| Compound | System | Method | Remark | Distance from Ag to its nearest atom [Å] |
|---|---|---|---|---|
| an extra Ag atom in porous organosilicate glass (SiCOH) with two methyl groups to three Si | charge -1, mean over cells' lowest sites | DFT (r2SCAN) | this method missed its lab check; the glass is a bond-switching model | 1.82 |